DFT results

| crystal | space group | method | shear modulus μ [GPa] | modulus of elasticity [GPa] |
|---|---|---|---|---|
| Y₂IrSi | Amm2 | r²SCAN | 32 | 86 |
| TaW₄Mo₄ | I4/mmm | r²SCAN | 136 | 353 |
| S2O5F2 | P-421c | r2SCAN+rVV10 | 6 | 15 |
| TiW₁₅Ru₄₈ | Fmm2 | r²SCAN | 165 | 424 |
| Sc6In3O2 | I4/mmm | r2SCAN+rVV10 | 38 | 99 |
| LaPtAl | Pnma | r²SCAN | 29 | 80 |
| sodium triniobate | Pmmn | r²SCAN | 25 | 67 |
| LiPN₂ | I-42d | r²SCAN | 107 | 258 |
| FeCoSn4 | I422 | r²SCAN | 53 | 131 |
| BaSr₂O₃ | P-3m1 | r²SCAN | 50 | 126 |
| LiNbO3-type ZnSnO3 | R3c | r²SCAN | 84 | 221 |
| LaMoO5 | P21/c | r²SCAN | 18 | 49 |
| Hf₂Ag | I4/mmm | GGA-PBEsol | 56 | 147 |
| Ho₄OsTe | Pnma | r2SCAN+rVV10 | 34 | 87 |
| SrAu₄Cd₂ | I4/mmm | r²SCAN | 24 | 67 |
| LaCu₂Ga₃ | P6/mmm | r²SCAN | 53 | 134 |